First-principles data

La3PI3 (#214) was studied in r2SCAN+rVV10, where its unscreened plasma energy of the conduction electrons equals 1.70 eV, its lowest plasmon excitation energy equals 14.48 eV, its solar absorptance α_s (opaque) equals 66 %, its VLT (10 nm film) equals 76 % and its mean imaginary part of the interband dielectric function from 800 to 2500 nm equals 15.

HfCo4Al (#216) was studied in r²SCAN, where its unscreened plasma energy of the conduction electrons equals 3.07 eV, its lowest plasmon excitation energy equals 17.28 eV, its localised surface plasmon Q factor (−ε_1/ε_2) for 633 nm light equals 0.24, its solar absorptance α_s (opaque) equals 39 %, its VLT (10 nm film) equals 22 % and its mean imaginary part of the interband dielectric function from 800 to 2500 nm equals 53.

La6Mg23P (#225) was studied in r²SCAN, where its unscreened plasma energy of the conduction electrons equals 2.07 eV, its lowest plasmon excitation energy equals 10.87 eV, its localised surface plasmon Q factor (−ε_1/ε_2) for 633 nm light equals 0.78, its solar absorptance α_s (opaque) equals 33 %, its VLT (10 nm film) equals 27 % and its mean imaginary part of the interband dielectric function from 800 to 2500 nm equals 53.

Within r²SCAN, SmPd2Ge2 (#139) is found to have an unscreened plasma energy of the conduction electrons of 5.47 eV, a minimum Drude plasma frequency over polarization directions of 4.66 eV, a lowest plasmon excitation energy of 14.81 eV, a localised surface plasmon Q factor (−ε_1/ε_2) for 633 nm light of 0.40, a solar absorptance α_s (opaque) of 42 % and a VLT (10 nm film) of 46 %.

Within r²SCAN, LaAgHg (P-6m2) is found to have an unscreened plasma energy of the conduction electrons of 4.16 eV, a minimum Drude plasma frequency over polarization directions of 3.73 eV, a lowest plasmon excitation energy of 10.73 eV, a localised surface plasmon Q factor (−ε_1/ε_2) for 633 nm light of 1.1, a solar absorptance α_s (opaque) of 35 % and a VLT (10 nm film) of 40 %.

Within r²SCAN, NiPd2AuAl4 (#166) is found to have an unscreened plasma energy of the conduction electrons of 7.62 eV, a minimum Drude plasma frequency over polarization directions of 7.52 eV, a lowest plasmon excitation energy of 17.75 eV, a solar absorptance α_s (opaque) of 32 %, a VLT (10 nm film) of 32 % and an energy width ΔE of the hyperbolic window of 0.00 eV.

Within r2SCAN+rVV10, La3AlC3 (#51) is found to have an unscreened plasma energy of the conduction electrons of 2.60 eV, a minimum Drude plasma frequency over polarization directions of 1.82 eV, a lowest plasmon excitation energy of 11.23 eV, a localised surface plasmon Q factor (−ε_1/ε_2) for 633 nm light of 0.04, a solar absorptance α_s (opaque) of 55 % and a VLT (10 nm film) of 41 %.

Within r²SCAN, Sr3CaRh (#12) is found to have an unscreened plasma energy of the conduction electrons of 2.42 eV, a minimum Drude plasma frequency over polarization directions of 2.33 eV, a lowest plasmon excitation energy of 5.58 eV, a localised surface plasmon Q factor (−ε_1/ε_2) for 633 nm light of 0.57, a solar absorptance α_s (opaque) of 41 % and a VLT (10 nm film) of 49 %.

Zr5Ge3 (#140) was studied in r²SCAN, where its unscreened plasma energy of the conduction electrons equals 2.56 eV, its minimum Drude plasma frequency over polarization directions equals 1.76 eV, its lowest plasmon excitation energy equals 17.41 eV, its solar absorptance α_s (opaque) equals 48 %, its VLT (10 nm film) equals 27 % and its energy width ΔE of the hyperbolic window equals 0.00 eV.

Within r2SCAN+rVV10, AgCoTe2 (R-3m) is found to have an unscreened plasma energy of the conduction electrons of 2.29 eV, a minimum Drude plasma frequency over polarization directions of 1.92 eV, a lowest plasmon excitation energy of 0.64 eV, a width of the transparent window on the high-energy side of the plasmon of 0.12 eV, a solar absorptance α_s (opaque) of 60 % and a VLT (10 nm film) of 35 %.

PdCd2In (P63/mmc) was studied in r²SCAN, where its unscreened plasma energy of the conduction electrons equals 6.52 eV, its minimum Drude plasma frequency over polarization directions equals 4.86 eV, its lowest plasmon excitation energy equals 10.04 eV, its localised surface plasmon Q factor (−ε_1/ε_2) for 633 nm light equals 0.32, its solar absorptance α_s (opaque) equals 31 % and its VLT (10 nm film) equals 17 %.

VSi2 (#139) was studied in r²SCAN, where its unscreened plasma energy of the conduction electrons equals 4.97 eV, its minimum Drude plasma frequency over polarization directions equals 4.41 eV, its solar absorptance α_s (opaque) equals 52 %, its VLT (10 nm film) equals 28 %, its energy width ΔE of the hyperbolic window equals 0.00 eV and its mean imaginary part of the interband dielectric function from 800 to 2500 nm equals 18. Experiment gives VSi2 (P6222) a plasma energy of 2.7 eV (optical).

BaCa2Pd9 (#166) was studied in r²SCAN, where its unscreened plasma energy of the conduction electrons equals 2.89 eV, its minimum Drude plasma frequency over polarization directions equals 2.16 eV, its lowest plasmon excitation energy equals 8.59 eV, its localised surface plasmon Q factor (−ε_1/ε_2) for 633 nm light equals 0.16, its solar absorptance α_s (opaque) equals 41 % and its VLT (10 nm film) equals 25 %.

Ca2Au5Ga3 (P-4m2) was studied in r²SCAN, where its unscreened plasma energy of the conduction electrons equals 5.02 eV, its minimum Drude plasma frequency over polarization directions equals 3.35 eV, its lowest plasmon excitation energy equals 9.71 eV, its localised surface plasmon Q factor (−ε_1/ε_2) for 633 nm light equals 0.50, its solar absorptance α_s (opaque) equals 33 % and its VLT (10 nm film) equals 28 %.

B2 ScCo was studied in r²SCAN, where its unscreened plasma energy of the conduction electrons equals 3.50 eV, its lowest plasmon excitation energy equals 13.72 eV, its solar absorptance α_s (opaque) equals 48 %, its VLT (10 nm film) equals 24 % and its mean imaginary part of the interband dielectric function from 800 to 2500 nm equals 23.

Sc3RhIn3Ge2 (P-62m) was studied in r²SCAN, where its unscreened plasma energy of the conduction electrons equals 2.78 eV, its minimum Drude plasma frequency over polarization directions equals 2.71 eV, its lowest plasmon excitation energy equals 14.24 eV, its solar absorptance α_s (opaque) equals 50 %, its VLT (10 nm film) equals 20 % and its energy width ΔE of the hyperbolic window equals 0.00 eV.

Within r²SCAN, YIr2Ga5 (#71) is found to have an unscreened plasma energy of the conduction electrons of 4.60 eV, a minimum Drude plasma frequency over polarization directions of 4.16 eV, a lowest plasmon excitation energy of 15.14 eV, a solar absorptance α_s (opaque) of 41 %, a VLT (10 nm film) of 23 % and an energy width ΔE of the hyperbolic window of 0.00 eV.

LaZnGa4 (#63) was studied in r²SCAN, where its unscreened plasma energy of the conduction electrons equals 5.24 eV, its minimum Drude plasma frequency over polarization directions equals 4.96 eV, its lowest plasmon excitation energy equals 13.36 eV, its localised surface plasmon Q factor (−ε_1/ε_2) for 633 nm light equals 0.56, its solar absorptance α_s (opaque) equals 27 % and its VLT (10 nm film) equals 16 %.

La5PtIn2 (#55) was studied in r²SCAN, where its unscreened plasma energy of the conduction electrons equals 1.98 eV, its minimum Drude plasma frequency over polarization directions equals 1.80 eV, its lowest plasmon excitation energy equals 11.59 eV, its localised surface plasmon Q factor (−ε_1/ε_2) for 633 nm light equals 0.25, its solar absorptance α_s (opaque) equals 41 % and its VLT (10 nm film) equals 29 %.

Within r²SCAN, Rh4Sn5 (#69) is found to have an unscreened plasma energy of the conduction electrons of 3.28 eV, a minimum Drude plasma frequency over polarization directions of 2.62 eV, a lowest plasmon excitation energy of 15.43 eV, a localised surface plasmon Q factor (−ε_1/ε_2) for 633 nm light of 0.07, a solar absorptance α_s (opaque) of 42 % and a VLT (10 nm film) of 24 %.

Within r²SCAN, ScZrFe2 (#225) is found to have an unscreened plasma energy of the conduction electrons of 3.35 eV, a lowest plasmon excitation energy of 14.00 eV, a localised surface plasmon Q factor (−ε_1/ε_2) for 633 nm light of 0.07, a solar absorptance α_s (opaque) of 42 %, a VLT (10 nm film) of 24 % and a mean imaginary part of the interband dielectric function from 800 to 2500 nm of 33.

Within r²SCAN, Pd2Ag2Au7 (#71) is found to have an unscreened plasma energy of the conduction electrons of 5.58 eV, a minimum Drude plasma frequency over polarization directions of 5.11 eV, a localised surface plasmon Q factor (−ε_1/ε_2) for 633 nm light of 0.42, a solar absorptance α_s (opaque) of 34 %, a VLT (10 nm film) of 29 % and an energy width ΔE of the hyperbolic window of 0.00 eV.

LaNi2Zn9 (#141) was studied in r²SCAN, where its unscreened plasma energy of the conduction electrons equals 3.12 eV, its minimum Drude plasma frequency over polarization directions equals 2.98 eV, its lowest plasmon excitation energy equals 12.54 eV, its localised surface plasmon Q factor (−ε_1/ε_2) for 633 nm light equals 0.18, its solar absorptance α_s (opaque) equals 35 % and its VLT (10 nm film) equals 18 %.

Ba2Pt6CuSi (#166) was studied in r²SCAN, where its unscreened plasma energy of the conduction electrons equals 2.59 eV, its minimum Drude plasma frequency over polarization directions equals 1.14 eV, its lowest plasmon excitation energy equals 21.50 eV, its localised surface plasmon Q factor (−ε_1/ε_2) for 633 nm light equals 0.04, its solar absorptance α_s (opaque) equals 44 % and its VLT (10 nm film) equals 26 %.

Within r²SCAN, ZrPdAl (Cmcm) is found to have an unscreened plasma energy of the conduction electrons of 4.49 eV, a minimum Drude plasma frequency over polarization directions of 3.95 eV, a lowest plasmon excitation energy of 15.19 eV, a localised surface plasmon Q factor (−ε_1/ε_2) for 633 nm light of 0.19, a solar absorptance α_s (opaque) of 42 % and a VLT (10 nm film) of 29 %.

Cs3Sn4Cl12 (Im-3m) was studied in r2SCAN+rVV10, where its unscreened plasma energy of the conduction electrons equals 2.20 eV, its lowest plasmon excitation energy equals 1.08 eV, its interband absorption edge equals 2.57 eV, its width of the transparent window on the high-energy side of the plasmon equals 1.49 eV, its solar absorptance α_s (opaque) equals 79 % and its VLT (10 nm film) equals 94 %.

Zn2Ga2Sn (#139) was studied in r²SCAN, where its unscreened plasma energy of the conduction electrons equals 8.80 eV, its minimum Drude plasma frequency over polarization directions equals 6.80 eV, its lowest plasmon excitation energy equals 13.27 eV, its localised surface plasmon Q factor (−ε_1/ε_2) for 633 nm light equals 1.3, its solar absorptance α_s (opaque) equals 15 % and its VLT (10 nm film) equals 9 %.

Li2PtSb (F-43m) was studied in r²SCAN, where its unscreened plasma energy of the conduction electrons equals 6.18 eV, its lowest plasmon excitation energy equals 2.10 eV, its width of the transparent window on the high-energy side of the plasmon equals 0.00 eV, its localised surface plasmon Q factor (−ε_1/ε_2) for 633 nm light equals 1.3, its solar absorptance α_s (opaque) equals 38 % and its VLT (10 nm film) equals 79 %.

Within r²SCAN, Rh4Ga3Ge (#123) is found to have an unscreened plasma energy of the conduction electrons of 5.17 eV, a minimum Drude plasma frequency over polarization directions of 4.44 eV, a lowest plasmon excitation energy of 19.92 eV, a solar absorptance α_s (opaque) of 42 %, a VLT (10 nm film) of 26 % and an energy width ΔE of the hyperbolic window of 0.00 eV.

SrLaMg10 (#47) was studied in r²SCAN, where its unscreened plasma energy of the conduction electrons equals 3.64 eV, its minimum Drude plasma frequency over polarization directions equals 3.07 eV, its lowest plasmon excitation energy equals 10.09 eV, its localised surface plasmon Q factor (−ε_1/ε_2) for 633 nm light equals 0.75, its solar absorptance α_s (opaque) equals 30 % and its VLT (10 nm film) equals 24 %.

Within r²SCAN, CaPt5Sb2 (Immm) is found to have an unscreened plasma energy of the conduction electrons of 3.61 eV, a minimum Drude plasma frequency over polarization directions of 3.47 eV, a lowest plasmon excitation energy of 13.76 eV, a localised surface plasmon Q factor (−ε_1/ε_2) for 633 nm light of 0.23, a solar absorptance α_s (opaque) of 42 % and a VLT (10 nm film) of 28 %.

Within r²SCAN, SmTiGe (#129) is found to have an unscreened plasma energy of the conduction electrons of 2.64 eV, a minimum Drude plasma frequency over polarization directions of 1.53 eV, a lowest plasmon excitation energy of 15.17 eV, a solar absorptance α_s (opaque) of 54 %, a VLT (10 nm film) of 24 % and an energy width ΔE of the hyperbolic window of 0.00 eV.